Simulation summary

A neutral missing Mo atom (site 3 of 3) in trigonal Mo₇N₈Ta (P3m1, No. 156) (supercell of 32 atoms) was studied in PBE, where its mean density of states in a window of roughly ±0.4 eV centred on EF equals 0.454 states/eV per atom.